DFT-r2SCAN run on ScAg4/c-BN(110) finished: interface energy per unit area = 3.03 J/m2
DFT-HSE06 run on Ge_Si substitutional impurity at the TiSi(101)∥Si(001) interface, 1.69×10¹⁴ cm⁻² (remark: an idealized interface; the same calculation in r2SCAN failed its lab check) finished: ΔE_seg (bulk Si → interface) = -0.07 eV, energy to transfer the dopant from the TiSi interior to the interface = -0.42 eV, impurity energy in bulk TiSi relative to bulk silicon = 0.34 eV, change in the conduction-band Schottky barrier with dopant segregation (doped − undoped) = -0.02 eV
r2SCAN+rVV10 run on tetragonal BaHfN2(001) with a tetragonal SrNb4O6(001) overlayer finished: shortest film–substrate distance = 2.20 Å, interface dipole = 2.24 eV
r2SCAN+rVV10 with HSE06 band edges run on orthorhombic ScAlN2(100) [wurtzite (11-20)] on a chalcopyrite ZnSnSb2(110) substrate finished: valence-band edge of ScAlN2 above that of ZnSnSb2 = -1.60 eV, conduction-band edge of ScAlN2 above that of ZnSnSb2 = 2.24 eV
r2SCAN+rVV10 with HSE06 band edges run on C2/m In2Ge2O7(010) on Fddd SrN6(113) finished: valence-band edge of In2Ge2O7 above that of SrN6 = -0.66 eV, conduction-band edge of In2Ge2O7 above that of SrN6 = -1.70 eV
r2SCAN+rVV10 with HSE06 band edges run on CsCl-type TmTl(110) contact on cubic La2O3(110) (remark: this method failed a lab check: a barrier's change between two metals on one substrate; 4f levels left out) finished: Schottky barrier to the conduction band = 0.64 eV, Schottky barrier to the valence band = 4.27 eV
r2SCAN+rVV10 run on tetragonal CdSnAs2(110) with a tetragonal NbPd3(101) overlayer (remark: this method failed a lab check: work of separation) finished: ideal work of separation = 2.84 J/m2
r2SCAN+rVV10 run on Pd(111)/Ti2N(111) interface finished: equilibrium interfacial distance d_0 = 2.05 Å
r2SCAN+rVV10 run on emplectite BiCuS2(001) with a trigonal Ta2C(01-11) overlayer (remark: this method failed a lab check: work of separation) finished: ideal work of separation = 2.44 J/m2
DFT-r2SCAN run on YGa2 on ZnO(10-10) finished: interface energy per unit area = -1.19 J/m2
r2SCAN+rVV10 run on tetragonal Ba3In2O6(001) with a CsCl-type TmTl(100) overlayer finished: shortest film–substrate distance = 1.98 Å, interface dipole = 0.97 eV
r2SCAN+rVV10 with HSE06 band edges run on tetragonal FePt(001) contact on spinel ZnCr2O4(100) (remark: this method failed a lab check: a barrier's change between two metals on one substrate) finished: Schottky barrier to the conduction band = 2.24 eV, Schottky barrier to the valence band = 2.02 eV
r2SCAN+rVV10 run on hexagonal WC(10-10) with a cubic MgAl2O4(100) overlayer (remark: this method missed its lab check) finished: bulk static dielectric constant of the film material along the film normal = 7.88, high-frequency relative permittivity ε_∞ of the film's bulk crystal along the interface normal = 2.94
r2SCAN+rVV10 with HSE06 band edges run on cubic CdS(110) on a cubic AlAs(110) substrate (remark: this method missed its lab check) finished: conduction-band edge of CdS above that of AlAs = -0.90 eV
HSE06 + spin-orbit coupling run on In0.6875Ga0.3125As0.75P0.25/In0.375Al0.375Ga0.25As heterojunction, strained to InP (001) finished: conduction-band edge of In0.375Al0.375Ga0.25As above that of In0.6875Ga0.3125As0.75P0.25 = 0.371 eV, valence-band edge of In0.6875Ga0.3125As0.75P0.25 above that of In0.375Al0.375Ga0.25As = 0.078 eV, calculated band gap of In0.6875Ga0.3125As0.75P0.25 = 0.723 eV, calculated band gap of In0.375Al0.375Ga0.25As = 1.171 eV
r2SCAN+rVV10 run on monoclinic Te2O5(100) with a hexagonal Sc5Ge3(0001) overlayer finished: shortest film–substrate distance = 1.88 Å, interface dipole = -3.80 eV
r2SCAN+rVV10 run on cubic Yb(100) with a δ-Ni2Si(001) overlayer finished: ideal work of separation = 3.11 J/m2, shortest film–substrate distance = 2.73 Å
r2SCAN+rVV10 run on Pb(111) on ZrO2(111) (baddeleyite structure) (remark: this method failed a lab check: a work of adhesion's change between two substrates) finished: ideal work of separation = 0.43 J/m2, W_ad (capped at 2γ_metal) = 0.43 J/m2, equilibrium wetting angle θ_eq = 95 deg
r2SCAN+rVV10 with HSE06 band edges run on P213 RhSi(100) on Fd-3m MgIn2S4(100) (remark: this method failed a lab check: a barrier's change between two metals on one substrate) finished: Schottky barrier to the conduction band = 0.32 eV, Schottky barrier to the valence band = 2.41 eV
r2SCAN+rVV10 with HSE06 band edges run on trigonal La2O3(0001) on a cubic SiC2N4(100) substrate finished: valence-band edge of La2O3 above that of SiC2N4 = 0.58 eV, conduction-band edge of La2O3 above that of SiC2N4 = 0.29 eV
r2SCAN+rVV10 run on rocksaline MgMoN2(10-12) with a fcc Rh(100) overlayer finished: shortest film–substrate distance = 1.97 Å, interface dipole = 0.69 eV
r2SCAN+rVV10 run on cubic TiPtSn(100) with a defect chalcopyrite ZnIn2Te4(100) overlayer finished: ideal work of separation = 1.18 J/m2, shortest film–substrate distance = 2.71 Å, interface dipole = 0.67 eV
DFT-r2SCAN run on HfSiO4 with a Zr3V overlayer (remark: a learned potential made the glass) finished: Φ_m,vac (separated metal slab) = 3.378 eV, rigid work of separation = 2.486 J/m2
r2SCAN+rVV10 run on Au(111)/tetragonal zirconia-type ZrO2(101) interface finished: equilibrium interfacial distance d_0 = 2.51 Å
r2SCAN+rVV10 run on hexagonal Na3As(0001) with a rock-salt LiI(100) overlayer finished: ideal work of separation = 0.37 J/m2, shortest film–substrate distance = 2.52 Å, interface dipole = 0.89 eV
r2SCAN+rVV10 run on hexagonal GaN(11-20) with an orthorhombic ZrGe2(010) overlayer finished: shortest film–substrate distance = 2.17 Å, interface dipole = -0.19 eV
r2SCAN+rVV10 run on vertical MoSi2N4/PtSe2 heterostructure of monolayers finished: interlayer adhesion energy = 16.68 meV Å⁻², interlayer distance d = 3.438 Å, interface dipole = -0.154 eV
DFT-HSE06 run on I-42d CuInSe2(103) on I-42d CuAlTe2(103), fit 2 (remark: not checked against measurements) finished: valence-band edge of CuInSe2 above that of CuAlTe2 = -0.31 eV, conduction-band edge of CuInSe2 above that of CuAlTe2 = -1.68 eV
r2SCAN+rVV10 run on cubic CdS(110) with a bcc Ta(110) overlayer (remark: this method failed a lab check: work of separation) finished: ideal work of separation = 2.50 J/m2
r2SCAN+rVV10 with HSE06 band edges run on HfSiS/single-layer h-BN junction finished: Schottky barrier to the conduction band = 3.56 eV, Schottky barrier to the valence band = 2.061 eV
DFT-r2SCAN run on interstitial F at the Si0.75Ge0.25/Si(110) interface, 1.19×10¹⁴ cm⁻² (remark: the alloy is an ordered stand-in) finished: interstitial energy in the silicon interior with respect to the main interface site = 0.04 eV, interfacial interstitial energy relative to the main interface site = 0.00 eV, energy of an interstitial in Si0.75Ge0.25 away from the interface, relative to the main interface site = 0.00 eV
r2SCAN+rVV10 run on cubic RuS2(100) with a monoclinic Al2O3(100) overlayer finished: ideal work of separation = 0.46 J/m2, shortest film–substrate distance = 2.84 Å, interface dipole = 0.32 eV